compound & functional & remark & density [g/cm³] & E-modulus [GPa] & mean cation coordination number & average bond length [Å] & formation energy per atom [eV per atom] \\
\hline
amorphous In50Zn30Si13Al7 oxide & r²SCAN+rVV10 & a learned potential made the glass & 5.714 & 97.450 & 4.897 & 2.033 & -2.020 \\